formula; symmetry; case; method; remark; result
amorphous In-Ga-Zn oxide (In:Ga:Zn = 5:1:6); -; "Zn atom (neighbours O at 1.84, 1.88 and 1.89 Å; nearest metal Zn at 2.94 Å; 2.34 Å from the defect) at an O vacancy (charge +2; the missing O was bonded to 1 In and 3 Zn; nearest metals Zn at 2.2 Å, In at 2.3 Å, Zn at 2.3 Å, Zn at 2.9 Å and Zn at 3.7 Å)"; r2SCAN ΔSCF; "not checked against measurements; a learned potential made the glass; includes a lasting rearrangement of the glass; without the cell's charged background, about 0.2 eV higher per unit of positive charge"; Zn 2p XPS binding energy shift vs. the mean over Zn atoms in the defect-free film 0.94 eV
gaseous Mo(NH2NH)Br3; -; -; PW6B95-D3(BJ)//ωB97X-D3(BJ); the singlet is spin-contaminated, so the true gap may be twice this; E(singlet) − E(triplet) 30.4 kJ/mol
gaseous AlFCl; -; name: chlorofluoroaluminium; G0W0@ωB97X-D3(BJ)//ωB97X-D3(BJ); not checked against measurements; "binding energy of occupied level 1 counted down from the HOMO, degenerate levels counted once 9.4 eV; binding energy of occupied level 2 counted down from the HOMO, degenerate levels counted once 12.5 eV; binding energy of occupied level 3 counted down from the HOMO, degenerate levels counted once 14.0 eV; binding energy of occupied level 4 counted down from the HOMO, degenerate levels counted once 14.5 eV; binding energy of occupied level 5 counted down from the HOMO, degenerate levels counted once 15.3 eV; binding energy of occupied level 6 counted down from the HOMO, degenerate levels counted once 16.9 eV"
reaction Ru(acac)2(CO)2* → Ru(CH3C(O)CC(CH3)O)(acac)(CO)2* + H* on Al-terminated RuAl(100) precovered with 1.9 acac per nm²; -; 1.61 nm² cell, acac: acetylacetonate; RPBE//rev-vdW-DF2; any barrier to entering the layer is left out; transition-state energy referenced to the vapour-phase reactant 0.55 eV
amorphous In-Ga-Zn oxide (In:Ga:Zn = 4:1:1); -; "In atom (bonded to 6 O; 2.59 Å from the defect) at two interstitial H from a split H2 (charge 0; as one H on metal and a hydroxyl; the metals nearest to either H are In at 1.8 Å, In at 2.6 Å, In at 2.6 Å, In at 2.6 Å and In at 2.7 Å)"; DFT (r2SCAN); "such values missed their lab check, which had only other elements; a learned potential made the glass"; "¹¹⁵In quadrupole coupling C_Q (eQV_zz/h) -285 MHz; quadrupolar asymmetry parameter η_Q 0.19"
second transition state in the aqueous cleavage of the Ge-O bond of Ge(GeH3)2(OH)-OGeH3 (a cluster model of germanium's native oxide) by acid hydrolysis with H3O⁺; -; "3 further explicit waters, etchant at 1 mol/L, associative path; at this point: Ge-O breaks and H transfer"; ωB97M-V/SMD//B3LYP-D4; -; "Wiberg index of the scissile Ge–O bond to the leaving group 0.11; IAO partial charge of the central Ge 0.86 e; IAO atomic charge on the departing O atom -0.83 e"
bare (0001) face of beta-Si₃N₄; -; "C atom (bonded to 3 H and C; C-C 1.52 Å) of intact adsorbed Ru(EtCp)2, adsorbed at a surface density of 0.67 × 10¹⁴ per cm²"; PBEsol ΔSCF on r2SCAN+rVV10 geometries; "not checked against measurements; the surface is metastable, as it has a lower form; partly dissociated, with a bond stretched by over 18%"; core-level C 1s binding-energy shift (relative to C bonded to 3 H and C in gaseous Ru(EtCp)2) 1.21 eV
hydroxylated α-cristobalite SiO₂(101) (4.9 OH/nm², as single silanols) with 1.2 HF/nm² added; -; recoil ejection of H2O from the surface, outward-normal kick to the whole H₂O, not covalently bound, H 0.12 Å below the topmost atom, 1.63 nm² surface cell at 0 K; r2SCAN+rVV10 on r2SCAN geometries; not checked against measurements; unrelaxed binding energy of H₂O (cost of removal as a neutral unit, all atoms fixed) 0.95 eV
amorphous Ga-Zn oxide (Ga:Zn = 1:5); -; Ga atom (bonded to 4 O at 1.80 to 1.90 Å), defect-free, quenched sample 6; HSE06 on r2SCAN geometries; "such values missed their lab check; a learned potential made the glass"; ⁷¹Ga quadrupole coupling constant (C_Q) 19.2 MHz
monoclinic HfO₂; -; defect pair of a N substitutional on O and a Sc substitutional on Hf (N_O–Sc_Hf), defect charge +1, S = 1/2, O position (3 × Hf, d_avg = 2.08 Å), ~C1 point symmetry; hybrid DFT (HSE06); -; "total spin population on the Hf atoms 0.01 electrons; total spin population on the N atoms 0.79 electrons; total spin population on the O atoms 0.20 electrons; total spin population on the Sc atoms 0.00 electrons"
amorphous In-Ga oxide (In:Ga = 1:1); -; O atom (bonded to 2 In and 1 Ga at 1.86 to 2.11 Å), defect-free, quenched sample 8; HSE06 on r2SCAN geometries; "such values missed their lab check; a learned potential made the glass"; ¹⁷O QCC (C_Q) 5.04 MHz
Ga dangling bond with three N back-bonds plus an added O atom near the interface between Si₃N₄ and the polar faces of GaN; -; Si₃N₄/GaN interface 1, gallium-polar (0001) orientation of the GaN, 0.6 Å into the GaN; HISS; "one site in one model; the site was built around H, so may be tight; a lower structure may be missing; the passivant also bonds to other atoms; not checked against measurements"; "energy of reaction for passivation, with the atomic chemical potential fixed by O₂ molecules and E_F at the centre of the GaN band gap (negative if energy is released) -3.00 eV; passivation reaction energy (negative if exothermic) from H2O, releasing H2 (Fermi level at mid-gap of GaN) -0.24 eV"
a free-standing (011) film of 8 cation layers cut from monoclinic (P21/c) Hf0.5Zr0.5O2; -; Hf and Zr in alternate planes, with 3 NH3 taken up on each face per 38 Å² cell; r2SCAN+rVV10; "not checked against measurements; sensitive to the arrangement of H"; cation interlayer distance d_7,8, counted from the higher-vacuum-level face 1.498 Å
ZnInGaO4; R3m; vacancy on Ga's site, ordered model, charge -3, no free-carrier scattering, averaged over directions; r2SCAN + T-matrix and Boltzmann transport; "this method missed its lab check on dopants that give free carriers; the defect's scattering is probably a little low; the real, disordered material conducts heat much less well; a lower structure may have been missed; this charge state may not be the stable one"; critical defect density n_c for a 50% loss of lattice thermal conductivity (LTC) at room temperature 2.9e+20 per cm³
bixbyite In₂O₃; Ia3̄, no. 206; Mg substitutional on In (Mg_In), 6-fold O-coordinated In site, mean distance 2.19 Å, total magnetic moment 2 μB for q = +1 and 1 μB for q = 0; HISS; "the same atoms are lower as another defect; the host itself traps this carrier about as well; this method missed its lab check"; "(+/0) CTL above the VBM 0.84 eV; (+/0) CTL below the CBM 2.70 eV"
zinc-blende InP; F-43m; Rh on In's site, net spin 0 μB at charge +2 and 1 μB at charge +1; DD-r2SCAN; such values missed their lab check; "ΔE_rel at q = +2, initial geometry q = +1 0.17 eV; Huang–Rhys factor in charge state +2, starting from the geometry of charge state +1 10; effective vibrational energy ħΩ of the charge +2 state along the +2/+1 configuration coordinate 14 meV; ΔE_rel at q = +1, initial geometry q = +2 0.18 eV; Huang–Rhys factor in charge state +1, starting from the geometry of charge state +2 11; effective vibrational energy ħΩ of the charge +1 state along the +2/+1 configuration coordinate 15 meV"
ligand-exchange reaction SiH(CH₃)₃(g) + SiH₃N(CH₃)₂(g) → SiH(CH₃)₂(N(CH₃)₂)(g) + SiH₃CH₃(g); -; -; transition-state theory with Eckart tunneling on PBE0-D3(BJ)//ωB97X-D3(BJ); not checked against measurements; "log10 of the high-pressure-limit rate constant (cm³ molecule⁻¹ s⁻¹) at 100 °C -42.6; log10 of the high-pressure-limit rate constant (cm³ molecule⁻¹ s⁻¹) at 200 °C -37.1; log10 of the high-pressure-limit rate constant (cm³ molecule⁻¹ s⁻¹) at 300 °C -33.5; log10 of the high-pressure-limit rate constant (cm³ molecule⁻¹ s⁻¹) at 400 °C -30.9"
a single Hf adatom at a B step (with a triangular microfacet) of Cu(111); -; -; r2SCAN+rVV10; the adatom is metastable, as it's lower once it enters or rearranges the surface; E_step − E_terrace (adatom at the lower step edge) -1.185 eV
second transition state in the aqueous cleavage of the Si-N bond of Si(OSiH3)3-NHSiH3 (a cluster model of silicon oxynitride) by HO2⁻ (keeping its O-O bond); -; "3 further explicit waters, etchant at 1 mol/L, associative path; at this point: H transfer"; ωB97M-V/SMD//B3LYP-D4; -; "Wiberg index of the scissile Si–N bond to the leaving group 0.53; IAO partial charge of the central Si 1.80 e; IAO atomic charge on the departing N atom -1.07 e"
cobalt segregated at the Ir(111)∥TiN(001) coincidence interface; -; most compressed Ir site substituted (one solute per 1.02 nm²), 16:11 commensurate cells, misorientation 4.3°, TiN strains 3.6% and 0.3%; DFT (r2SCAN); "not checked against measurements; an idealized interface, with no sites tried inside the TiN"; energy change on moving the solute from a substitutional site in bulk Ir to the segregation site -0.13 eV
the reaction Zr(MeCp)2* + H* → Zr(MeCp)* + MeCpH* on Si-terminated ZrSi2(021) (axes c < a < b); -; MeCpH: 1-methylcyclopentadiene; r2SCAN+rVV10//rev-vdW-DF2; this method puts whole depositions too far uphill; reaction energy at infinite separation of the adsorbed species -0.21 eV
aqueous-phase [Y(C₆H₄O₂)(OH)(H₂O)₅]; -; "dodecahedral, singlet, ligand bound by 2 phenolic O; ligand, in any protonation state: catecholate"; ωB97M-V/SMD//B3LYP-D4 with 12 explicit outer waters; -; total outer-water charge (IAO) -0.08 e
SiH₂Cl₂* → SiHCl₂* + H* on Si-terminated C54-TiSi₂(111) with preadsorbed CH₃CH(CH₃)O at 4.4 nm⁻²; -; in-plane cell area 1.36 nm²; harmonic transition-state theory on r2SCAN+rVV10//rev-vdW-DF2; "the same calculation in rev-vdW-DF2 missed its lab check on clean surfaces' barriers; the layer has a lower arrangement that the search missed; the surface itself rearranges; counts from the reactant's rearranged layer; the top may be too high, as its layer is in a higher form than the reactant's; the search may have missed a lower arrangement of the layer; getting through the layer probably has a higher barrier"; log₁₀ of the reaction probability per gas-surface collision at 300 °C, without blocking by the layer -12.2
(100) ScF₃ at the fivefold site; -; reaction Sc* + 3 F* + 3 Htfac(g) → Sc vacancy + Sc(tfac)3(g) + 3 HF(g) (tfac = trifluoroacetylacetonate) at a top Sc atom (originally bonded to 5 F), surface area of 1.62 nm² per cell; RPBE//r2SCAN+rVV10; "r2SCAN+rVV10 missed its lab check on which materials etch; includes a rearrangement of the surface; the vacancy's form may be peculiar to r2SCAN+rVV10"; overall reaction energy per atom removed 4.15 eV